ordered BaCd0.5Zn0.5OS (space group P3m1, #156) | HSEsol | calculated band-gap energy: 3.13 eV